DFT results

SrFe₂Cl₈ (space group C2/c, monoclinic) by r²SCAN+U+rVV10 => mean Bader charge (Sr) 1.65 e, mean Bader charge (Fe) 1.60 e, mean Bader charge (Cl) -0.61 e
PdSi64 (space group P-43m) by DFT (r2SCAN) => mean Bader charge (Pd) -0.41 e, mean Bader charge (Si) 0.01 e
Mg3Ga (space group P63/mmc) by DFT (r2SCAN) => mean Bader charge (Mg) 1.23 e, mean Bader charge (Ga) -3.69 e
Pt₂PdSn (space group P4/mmm, tetragonal) by DFT (r2SCAN) => mean Bader charge (Pt) -0.50 e, mean Bader charge (Pd) -0.13 e, mean Bader charge (Sn) 1.14 e
TaAl3 (space group Pmmn) by DFT (r2SCAN) => mean Bader charge (Ta) -1.29 e, mean Bader charge (Al) 0.43 e
BaInCl₃ (space group P2₁/m, monoclinic) by r²SCAN+rVV10 => mean Bader charge (Ba) 1.60 e, mean Bader charge (In) 0.78 e, mean Bader charge (Cl) -0.79 e
tin(IV) selenite (Sn(SeO₃)₂) (space group Pa3̄, cubic) by DFT (r2SCAN) => mean Bader charge (Sn) 2.66 e, mean Bader charge (Se) 2.13 e, mean Bader charge (O) -1.15 e
LiYMo2O8 (space group P-1) by DFT (r2SCAN) => mean Bader charge (Li) 0.92 e, mean Bader charge (Y) 2.32 e, mean Bader charge (Mo) 2.76 e, mean Bader charge (O) -1.10 e